DFT results

Task: estimate the HSE result for substitutional Li on the Ga site in monoclinic Ga₂O₃ (charge 0, spin 1, on the Ga site with 4 O at a mean 1.84 Å, about C1 symmetry, nucleus: O with 3 Ga at 1.85 to 1.93 Å, 2.72 Å from the atom with the most spin).
Answer: principal component of A(¹⁷O) with the smallest absolute value 0.19 MHz, ¹⁷O HFC principal value Aii (second largest in magnitude) -1.63 MHz, principal component of A(¹⁷O) with the largest absolute value -10.2 MHz and core correction A1c to the ¹⁷O Fermi-contact hyperfine coupling 3.14 MHz

Q: What does HSE give for substitutional Si on the Y site next to H at an interstitial site in cubic Y₂O₃ (charge +1, spin 1/2, on the Y site with 6 O at a mean 2.28 Å, about C1 symmetry, nucleus: O with 1 Si at 1.67 Å and 3 Y at 2.34 to 2.63 Å, 1.67 Å from the atom with the most spin) (remark: this charge is never the stable one)?
A: The principal component of A(¹⁷O) with the smallest absolute value is -52.5 MHz, the ¹⁷O HFC principal value Aii (second largest in magnitude) is -53.3 MHz, the principal component of A(¹⁷O) with the largest absolute value is -89.9 MHz and the core correction A1c to the ¹⁷O Fermi-contact hyperfine coupling is 9.01 MHz.

Q: What does HSE give for substitutional S on the O site in m-ZrO₂ (charge -1, spin 1/2, on the O site with 3 Zr at a mean 2.09 Å, about C1 symmetry, nucleus: O with 4 Zr at 2.15 to 2.28 Å, 3.82 Å from the atom with the most spin)?
A: The principal component of A(¹⁷O) with the smallest absolute value is 1.63 MHz, the ¹⁷O HFC principal value Aii (second largest in magnitude) is 1.79 MHz, the principal component of A(¹⁷O) with the largest absolute value is -4.86 MHz and the core correction A1c to the ¹⁷O Fermi-contact hyperfine coupling is 1.36 MHz.

Task: estimate the HSE result for substitutional Y on the Ti site next to substitutional Y on the Ti site in anatase TiO₂ [No. 141] (charge -1, spin 1/2, about C1 symmetry, nucleus: O with 3 Ti at 1.91 to 1.99 Å, 2.6 Å from the atom with the most spin).
Answer: principal component of A(¹⁷O) with the smallest absolute value -4.96 MHz, ¹⁷O HFC principal value Aii (second largest in magnitude) -5.06 MHz, principal component of A(¹⁷O) with the largest absolute value -28.8 MHz and core correction A1c to the ¹⁷O Fermi-contact hyperfine coupling 6.54 MHz

Task: estimate the HSE result for C on O's site next to C on O's site in HfZrO4 [Pc] (polar orthorhombic phase, Hf and Zr in alternate (001) planes, charge +1, spin 1/2, on the O site with 2 Hf and 2 Zr at a mean 2.19 Å and the O site with 2 Hf and 2 Zr at a mean 2.19 Å, about C1 symmetry, nucleus: O with 2 Hf at 2.11 to 2.24 Å and 2 Zr at 2.12 to 2.37 Å, 3.5 Å from the atom with the most spin) (remark: this charge is never the stable one).
Answer: principal component of A(¹⁷O) with the smallest absolute value -8.69 MHz, ¹⁷O HFC principal value Aii (second largest in magnitude) -8.82 MHz, principal component of A(¹⁷O) with the largest absolute value -19.0 MHz and core correction A1c to the ¹⁷O Fermi-contact hyperfine coupling 2.50 MHz

Task: estimate the HSE result for Ag at an interstitial site in monoclinic HfO₂ [No. 14] (charge 0, spin 1/2, about C1 symmetry, nucleus: O with 3 Hf at 2.03 to 2.15 Å, 2.56 Å from the atom with the most spin) (remark: this charge is never the stable one).
Answer: principal component of A(¹⁷O) with the smallest absolute value -4.31 MHz, ¹⁷O HFC principal value Aii (second largest in magnitude) -4.60 MHz, principal component of A(¹⁷O) with the largest absolute value -26.9 MHz and core correction A1c to the ¹⁷O Fermi-contact hyperfine coupling 5.65 MHz

Q: What does HSE give for substitutional Ga on the Al site next to substitutional Hf on the Al site in theta-Al₂O₃ (charge 0, spin 1/2, on the Al site with 4 O at a mean 1.77 Å and the Al site with 6 O at a mean 1.93 Å, about C1 symmetry, nucleus: O with 1 Al at 1.79 Å, 1 Ga at 1.87 Å and 1 Hf at 2.02 Å, 2.02 Å from the atom with the most spin) (remark: this charge is never the stable one)?
A: The principal component of A(¹⁷O) with the smallest absolute value is -56.7 MHz, the ¹⁷O HFC principal value Aii (second largest in magnitude) is -57.7 MHz, the principal component of A(¹⁷O) with the largest absolute value is -101 MHz and the core correction A1c to the ¹⁷O Fermi-contact hyperfine coupling is 9.97 MHz.

Task: estimate the HSE result for substitutional B on the Mg site next to a Mg vacancy in periclase (MgO) (charge 0, spin 1/2, about Cs symmetry, nucleus: O with 5 Mg at 2.13 to 2.23 Å, with the most spin) (remark: HSE06, which gave the structure, may spread the hole too far).
Answer: principal component of A(¹⁷O) with the smallest absolute value 70.8 MHz, ¹⁷O HFC principal value Aii (second largest in magnitude) 70.8 MHz, principal component of A(¹⁷O) with the largest absolute value -275 MHz and core correction A1c to the ¹⁷O Fermi-contact hyperfine coupling 96.8 MHz

Task: estimate the HSE result for Cu on Sn's site in rutile SnO2 [P42/mnm] (charge 0, spin 3/2, about C2v symmetry, nucleus: O with 1 Cu at 2.08 Å and 2 Sn at 2.22 Å, 2.08 Å from the atom with the most spin) (remark: the ground state is unsure).
Answer: principal component of A(¹⁷O) with the smallest absolute value 4.06 MHz, ¹⁷O HFC principal value Aii (second largest in magnitude) 16.7 MHz, principal component of A(¹⁷O) with the largest absolute value -116 MHz and core correction A1c to the ¹⁷O Fermi-contact hyperfine coupling 41.6 MHz

Q: What does HSE give for substitutional Cu on the Ge site in tetragonal GeO₂ (charge -2, spin 1/2, about C2h symmetry, nucleus: O with 2 Ge at 1.80 to 1.81 Å and 1 Cu at 2.00 Å, 2.0 Å from the atom with the most spin, mean of 2 alike)?
A: The principal component of A(¹⁷O) with the smallest absolute value is -23.5 MHz, the ¹⁷O HFC principal value Aii (second largest in magnitude) is -23.8 MHz, the principal component of A(¹⁷O) with the largest absolute value is -43.4 MHz and the core correction A1c to the ¹⁷O Fermi-contact hyperfine coupling is 4.35 MHz.

Task: estimate the HSE result for substitutional N on the O site in ZrSiO₄ [No. 141] (charge +3, spin 1, about C1 symmetry, nucleus: O with 1 N at 1.29 Å, 1 Si at 1.77 Å and 1 Zr at 2.71 Å, 1.29 Å from the atom with the most spin) (remark: this charge is never the stable one; a lower, rearranged state exists).
Answer: principal component of A(¹⁷O) with the smallest absolute value 9.71 MHz, ¹⁷O HFC principal value Aii (second largest in magnitude) -21.4 MHz, principal component of A(¹⁷O) with the largest absolute value -42.3 MHz and core correction A1c to the ¹⁷O Fermi-contact hyperfine coupling 21.1 MHz

Task: estimate the HSE result for Mg on Si's site next to Mg on Si's site in α-quartz SiO2 [P3221] (charge -1, spin 1/2, about C1 symmetry, nucleus: O with 1 O at 1.32 Å and 1 Mg at 2.25 Å, part of the defect and with the most spin).
Answer: principal component of A(¹⁷O) with the smallest absolute value 67.0 MHz, ¹⁷O HFC principal value Aii (second largest in magnitude) 68.3 MHz, principal component of A(¹⁷O) with the largest absolute value -290 MHz and core correction A1c to the ¹⁷O Fermi-contact hyperfine coupling 99.4 MHz

Q: What does HSE give for substitutional Cu on the Zn site next to substitutional S on the O site in wurtzite ZnO (charge 0, spin 1/2, about Cs symmetry, nucleus: O with 1 Cu at 1.91 Å and 3 Zn at 1.96 to 1.98 Å, 1.91 Å from the atom with the most spin, mean of 2 alike)?
A: The principal component of A(¹⁷O) with the smallest absolute value is -9.83 MHz, the ¹⁷O HFC principal value Aii (second largest in magnitude) is -10.2 MHz, the principal component of A(¹⁷O) with the largest absolute value is -46.6 MHz and the core correction A1c to the ¹⁷O Fermi-contact hyperfine coupling is 9.55 MHz.

Task: estimate the HSE result for Mn on Hf's site in HfSiO4 [I41/amd] (charge +2, spin 5/2, about Cs symmetry, nucleus: O with 1 Si at 1.66 Å, 1 Mn at 1.85 Å and 1 Hf at 2.21 Å, 1.85 Å from the atom with the most spin).
Answer: principal component of A(¹⁷O) with the smallest absolute value -1.01 MHz, ¹⁷O HFC principal value Aii (second largest in magnitude) -4.53 MHz, principal component of A(¹⁷O) with the largest absolute value 8.68 MHz and core correction A1c to the ¹⁷O Fermi-contact hyperfine coupling -1.82 MHz

Q: What does HSE give for substitutional Mn on the Ti site in tetragonal SrTiO₃ [No. 140] (charge 0, spin 3/2, about C1 symmetry, nucleus: O with 1 Mn at 1.86 Å, 1 Ti at 2.07 Å and 4 Sr at 2.68 to 2.76 Å, 1.86 Å from the atom with the most spin, mean of 2 alike) (remark: some of the distortion may be the host's own; its structure isn't quite that of the measured centre)?
A: The principal component of A(¹⁷O) with the smallest absolute value is -4.27 MHz, the ¹⁷O HFC principal value Aii (second largest in magnitude) is -4.52 MHz, the principal component of A(¹⁷O) with the largest absolute value is 9.00 MHz and the core correction A1c to the ¹⁷O Fermi-contact hyperfine coupling is 0.67 MHz.

Task: estimate the HSE result for N on O's site next to interstitial H in hexagonal La2O3 [P-3m1] (charge -1, spin 1/2, on the O site with 6 La at a mean 2.73 Å, about C3v symmetry, nucleus: O with 4 La at 2.30 to 2.42 Å and 1 H at 2.64 Å, 2.64 Å from the atom with the most spin, mean of 3 alike) (remark: this charge is never the stable one).
Answer: principal component of A(¹⁷O) with the smallest absolute value 0.92 MHz, ¹⁷O HFC principal value Aii (second largest in magnitude) 1.01 MHz, principal component of A(¹⁷O) with the largest absolute value -10.8 MHz and core correction A1c to the ¹⁷O Fermi-contact hyperfine coupling 2.82 MHz